First-principles data

Within RPBE//rev-vdW-DF2, the elementary step TaNI2* → TaNI* + I* on the N-terminated (10-11) surface of ε-phase TaN (remark: an earlier saddle may be higher) is found to have an intrinsic activation energy of the surface step, from the adsorbed reactant of 0.19 eV.
the reaction Al(CH3CH(CH2)CH3)2(hfac)* → Al(CH3CH(CH2)CH3)2* + hfac* on Al-terminated θ-CuAl2(001) (hfac: hexafluoroacetylacetonate) was studied in rev-vdW-DF2 (remark: this method missed its lab check; DFT didn't follow the whole path), where its intrinsic activation energy of the surface step, from the adsorbed reactant equals 0.86 eV and its energy of the activated complex relative to the reactant in the gas phase equals -1.83 eV.
the decomposition of surface-bound Al(N(CH3)2)F to adsorbed Al(N(CH3)2) and an adsorbed fluorine atom on the aluminum-terminated (110) face of γ-TiAl was studied in rev-vdW-DF2 (remark: this method missed its lab check), where its intrinsic activation energy of the surface step, from the adsorbed reactant equals 0.94 eV.
the reaction SiH* → H* + Si* on Si-terminated ZrSi2(021) (axes c < a < b) was studied in r2SCAN+rVV10//rev-vdW-DF2 (remark: the same calculation in rev-vdW-DF2 missed its lab check), where its intrinsic activation energy of the surface step, from the adsorbed reactant equals 0.64 eV.
the reaction AlHI* → AlI* + H* on Al/Rh-terminated RhAl(110) was studied in r2SCAN+rVV10//rev-vdW-DF2 (remark: the same calculation in rev-vdW-DF2 missed its lab check; a bond is so stretched that an adsorbate may be little more than its pieces), where its intrinsic activation energy of the surface step, from the adsorbed reactant equals 0.02 eV.
the reaction Al(N(CH3)2)2(iPr-amd)* → Al(N(CH3)2)2* + iPr-amd* on Al/Co-terminated CoAl(110) (iPr-amd: N,N'-diisopropylacetamidinate) was studied in optB88-vdW//rev-vdW-DF2 (remark: the same calculation in rev-vdW-DF2 missed its lab check), where its intrinsic activation energy of the surface step, from the adsorbed reactant equals 0.24 eV and its energy of the activated complex relative to the reactant in the gas phase equals -1.90 eV.
Within optB88-vdW//rev-vdW-DF2, the reaction CH3C(CH2)(CH3)NH2* → CH3C(CH2)CH3* + NH2* on Cu(111) (remark: the same calculation in rev-vdW-DF2 missed its lab check) is found to have an intrinsic activation energy of the surface step, from the adsorbed reactant of 1.07 eV.
*CH3CHNH → *CH3CNH + *H over Rh(111) was studied in optB88-vdW//rev-vdW-DF2 (remark: the same calculation in rev-vdW-DF2 missed its lab check), where its intrinsic activation energy of the surface step, from the adsorbed reactant equals 0.47 eV and its energy of the activated complex relative to the reactant in the gas phase equals -1.11 eV.
Within rev-vdW-DF2, the surface dissociation step AlHBr* + * → AlH* + Br* on Al/Sc-terminated Al3Sc(111) (remark: this method missed its lab check) is found to have an intrinsic activation energy of the surface step, from the adsorbed reactant of 0.23 eV.
cleavage of hydrogen from surface-bound CH2C(CH2)N, with CH2C(CH)N and H both staying adsorbed, on TaSi2(10-12) terminated by silicon was studied in RPBE//rev-vdW-DF2 (remark: the surface itself rearranges), where its intrinsic activation energy of the surface step, from the adsorbed reactant equals 1.11 eV.
the reaction Ti(N(CH3)2)2Cl* → Ti(N(CH3)2)Cl* + N(CH3)2* on Si-terminated C54-TiSi2(111) was studied in RPBE//rev-vdW-DF2 (remark: the top lies below the separated reactants or products), where its intrinsic activation energy of the surface step, from the adsorbed reactant equals -0.03 eV.
Within rev-vdW-DF2, the reaction Me-amd* → CH3NC(CH2)NCH3* + H* on Si-terminated MnP-type RhSi(011) (axes b < a < c) (Me-amd: N,N'-dimethylacetamidinate) (remark: this method missed its lab check) is found to have an intrinsic activation energy of the surface step, from the adsorbed reactant of 1.18 eV.
Within rev-vdW-DF2, the reaction Al(CH3CH(CH2)CH3)(CH2CHCH2)* → Al(CH3CH(CH2)CH3)* + CH2CHCH2* on Al/Ir-terminated IrAl(110) (remark: this method missed its lab check) is found to have an intrinsic activation energy of the surface step, from the adsorbed reactant of 0.28 eV.
Within RPBE//rev-vdW-DF2, the reaction CH3N(CH)CH3* → N(CH3)2* + CH* on Al/Ni-terminated NiAl(110) is found to have an intrinsic activation energy of the surface step, from the adsorbed reactant of 0.74 eV.
the reaction CHCHCH* → C2H2* + CH* on Si-terminated IrSi(011) (axes b < a < c) was studied in optB88-vdW//rev-vdW-DF2 (remark: the same calculation in rev-vdW-DF2 missed its lab check), where its intrinsic activation energy of the surface step, from the adsorbed reactant equals 1.92 eV.
Within RPBE//rev-vdW-DF2, the fragmentation of adsorbed RuH2(PF3)4 into RuH2(PF3)3 and PF3 adspecies on Al-terminated RuAl(100) (remark: only an estimate, as no saddle converged; the reactant is unbound in this method, so this means little) is found to have an intrinsic activation energy of the surface step, from the adsorbed reactant of 0.36 eV.
Within rev-vdW-DF2, the surface reaction SiH2OH_ads → SiH2_ads + OH_ads on tetragonal WSi2(112), Si termination (remark: this method missed its lab check) is found to have an intrinsic activation energy of the surface step, from the adsorbed reactant of 0.07 eV.
Within r2SCAN+rVV10//rev-vdW-DF2, the surface dissociation step CH3N* + * → CH2N* + H* on N/Ti-terminated TiN(100) (remark: the same calculation in rev-vdW-DF2 missed its lab check) is found to have an intrinsic activation energy of the surface step, from the adsorbed reactant of 1.05 eV.
CH2C* dissociation into CH2* and C* on the Co/Si-terminated CoSi(100) surface was studied in RPBE//rev-vdW-DF2, where its intrinsic activation energy of the surface step, from the adsorbed reactant equals 1.94 eV.
SiH4* dissociation to SiH3* + H* on F/Mo(110) with 10.7 F atoms/nm² (supercell area of 1.12 nm²) was studied in RPBE//rev-vdW-DF2 (remark: the layer rearranges into a higher form than its reference, and a lower one may exist; an adsorbed state may be short-lived; it may split as it lands; the layer has a lower arrangement that the search missed; the top lies below the separated reactants or products), where its intrinsic activation energy of the surface step, from the adsorbed reactant equals -0.07 eV.
*CH3NHC → *CH2NHC + *H over Ni(111) was studied in rev-vdW-DF2 (remark: this method missed its lab check), where its intrinsic activation energy of the surface step, from the adsorbed reactant equals 1.25 eV.
RuO4* dissociation to RuO3* + O* on H/Ru(0001) with 11.8 H atoms/nm² (supercell area of 1.02 nm²) was studied in r2SCAN+rVV10//rev-vdW-DF2 (remark: the same calculation in rev-vdW-DF2 missed its lab check on clean surfaces' barriers; it may split as it lands), where its intrinsic activation energy of the surface step, from the adsorbed reactant equals 0.28 eV.
Within RPBE//rev-vdW-DF2, the reaction CN* → C* + N* on Si-terminated tetragonal MoSi2(112) (remark: the surface itself rearranges; a much lower path may exist) is found to have an intrinsic activation energy of the surface step, from the adsorbed reactant of 2.33 eV.
*Ir(C2H5)Cl2 → *Ir(C2H4)Cl2 + *H over Ir(111) was studied in RPBE//rev-vdW-DF2 (remark: further bonds break past the saddle), where its intrinsic activation energy of the surface step, from the adsorbed reactant equals 0.19 eV.
Within RPBE//rev-vdW-DF2, cleavage of bromine from surface-bound CH3Br, with CH3 and Br both staying adsorbed, on Mo3Si(110) terminated by silicon is found to have an intrinsic activation energy of the surface step, from the adsorbed reactant of 1.01 eV and an energy of the activated complex relative to the reactant in the gas phase of 1.00 eV.
the surface reaction Co(CH2CHCH2)(CO)_ads → Co(CO)_ads + CH2CHCH2_ads at the Co/Si-terminated (110) surface of CoSi2 was studied in optB88-vdW//rev-vdW-DF2 (remark: the same calculation in rev-vdW-DF2 missed its lab check; a much lower path may exist), where its intrinsic activation energy of the surface step, from the adsorbed reactant equals 1.37 eV.
MoO2(NH2)Cl2* → MoO2Cl2* + NH2* on the Mo/N-terminated β-Mo2N(001) surface was studied in rev-vdW-DF2 (remark: this method missed its lab check), where its intrinsic activation energy of the surface step, from the adsorbed reactant equals 0.52 eV.
Within r2SCAN+rVV10//rev-vdW-DF2, the surface dissociation step SiHI3* + * → SiHI2* + I* on Ni/Si-terminated NiSi(111) (remark: the same calculation in rev-vdW-DF2 missed its lab check; the saddle is mainly another motion than the bond's breaking; further bonds break past the saddle) is found to have an intrinsic activation energy of the surface step, from the adsorbed reactant of 0.09 eV and an energy of the activated complex relative to the reactant in the gas phase of -0.73 eV.
the surface reaction cyclo[C(CH3)(SiI3)CHCHCHCH](ads) → MeCp(ads) + SiI3(ads) on PtSi(011) with Si termination (b < a < c setting) was studied in optB88-vdW//rev-vdW-DF2 (remark: the same calculation in rev-vdW-DF2 missed its lab check), where its intrinsic activation energy of the surface step, from the adsorbed reactant equals 0.97 eV and its energy of the activated complex relative to the reactant in the gas phase equals -0.93 eV.
the elementary step CH* → C* + H* on HfN(100) (Hf/N-terminated) was studied in optB88-vdW//rev-vdW-DF2 (remark: the same calculation in rev-vdW-DF2 missed its lab check; the program warned about an electronic state), where its intrinsic activation energy of the surface step, from the adsorbed reactant equals 1.20 eV.